Formula	Space group	Method	r2SCAN square-wire resistivity ρ (w = 8 nm, T = 300 K) [μΩ cm]
Mg4As2N	No. 139	r2SCAN meta-GGA	78.6